Computed values

When In2PAs in I-42d, #122 is calculated with DFT-PBEsol (remark: without LO-TO splitting), the highest-frequency Γ mode without LO–TO splitting is 319 1/cm.

We ran DFT-PBE on Ru3Cu in P-6m2 (remark: without LO-TO splitting) and found that its highest-frequency Γ mode without LO–TO splitting is 279 1/cm.

We ran DFT-PBE on CaAl2PbSi in P3m1, #156 (remark: without LO-TO splitting) and found that its highest-frequency Γ mode without LO–TO splitting is 324 1/cm.

We ran DFT-PBE on Si3C2Ge in I-4m2, #119 (remark: without LO-TO splitting) and found that its highest-frequency Γ mode without LO–TO splitting is 717 1/cm.